Calculated properties

[PET-OMAD-S (machine-learned potential)] InBN2 (P3m1): elastic constant C11 = 86.00 GPa, elastic constant C12 = 259.1 GPa, elastic constant C13 = 109.6 GPa, elastic constant C33 = 544.1 GPa, elastic constant C44 = 62.63 GPa, highest zone-centre vibration of the computed cell = 1128 cm⁻¹